Within DFT-LDA, TiWO5 in Amm2, orthorhombic is found to have a wavenumber of the lowest-lying optical phonon at the Brillouin zone centre (negative if imaginary) of -266.4 cm^-1.